First-principles data

| formula | system | functional | remark | ¹¹⁵In quadrupole coupling C_Q (eQV_zz/h) [MHz] | η$_Q$ |
|---|---|---|---|---|---|
| a-InGaZnO$_4$ cooled at a rate of 270 × 10¹² K/s | In atom (bonded to 6 O; to 5 O without the defect; 2.59 Å from the defect) at interstitial H (charge -1; as a hydroxyl; nearest metals Zn at 2.4 Å, Zn at 2.4 Å, In at 2.5 Å, Ga at 2.6 Å and In at 2.6 Å) | r2SCAN meta-GGA | such values missed their lab check, which had only other elements; a learned potential made the glass; metals trap two of the electrons, and in HSE06 such forms are almost never as stable as charge +1; the sign means little, as η is near 1 | -132 | 0.98 |